| Formula | Space group | Method | Computed band gap [eV] |
|---|---|---|---|
| InAlSb2 | P-4m2 | HSE | 1.20 |